Li₂ZnGeO₄ (Pmn2₁), neutral Ge vacancy, 32-atom cell by HSE -> calculated E_LUMO − E_HOMO 2.538 eV, total spin magnetic moment of the cell 4 μB, largest atomic spin magnetic moment 0.815 μB
Ba₃Ca (P-6m2), (11-20) surface plane, 6.3 Å film by r²SCAN (remark: doubtful: a label or description may not fit the structure that was computed) -> γ_surf 0.34 J m-2
SnSi₃ (P1), neutral Si vacancy (site 4 of 6), 32-atom cell by HSE -> calculated E_LUMO − E_HOMO 0.000 eV
MgSc₃Au₂ (P4/mmm) by GGA-PBEsol -> C33 76.55 GPa, C44 51.25 GPa, polycrystalline Poisson's ratio ν (Hill average) 0.306, polycrystalline P-wave velocity 3.989 km/s, polycrystalline shear wave velocity 2.109 km/s, θ_D from the mean sound velocity 258.4 K
Ta₃MoS₇Se (R3m), neutral Mo-on-Ta antisite defect (site 2 of 3), 36-atom cell, from the pure elements by PET-MAD-S 1.6 (machine-learned potential) (remark: doubtful: it includes the strain energy of another functional's geometry) -> E_form 0.53 eV
TaS₂, N at the S position in a sheet, 4.17% N by GGA-PBEsol -> work function 5.16 eV
As2OS2 (P1), sheet, 2 layers by rVV10 -> hole eff. mass (directional harmonic avg.) 2.829 m0
PdSe₂ (Pa-3), Ge at the Pd position, 1 in 8 by N12 -> substitutional energy 0.76 eV
ZnPSeS2 (C2/m), sheet, 1 layer by r2SCAN+D3(BJ) -> ΔE_f -0.46 eV/atom
InAl3As2Sb2 (R3m), (11-20) surface, 8.5 Å film by LDA -> calculated bandgap energy 0.95 eV
PdAuAgSn2 (P3m1) by r²SCAN -> length of lattice vector a 4.541 angstrom, unit-cell edge length c 5.775 angstrom, ρ 10.44 g/cm3, mean nearest-neighbour distance 2.747 angstrom, average bond length from Sn to its 6 closest atoms 2.843 angstrom
Mo₂Se₃Te (Pm), two-dimensional structure, 3 layers by rVV10 (remark: doubtful) -> work function 5.29 eV
CdAs₂ (P4₁2₁2), (001) surface plane, 15.4 Å film by HISS -> calculated minimum vertical band gap 2.179 eV
Sr₂Au₂Ge₃ (Cmcm) by r²SCAN -> ΔE_f -0.59 eV/atom
CaPd₂NiGa₄ (R-3m) by vdW-DF2 -> near-Fermi-level density of states (DOS, window half-width ≈ 0.4 eV) 0.389 states/eV per atom
YLu5Al2N2 (I4/mmm) by MACE-MPA-0 (machine-learned potential) -> polycrystalline shear wave velocity 2.979 km/s, θ_D from the mean sound velocity 358.2 K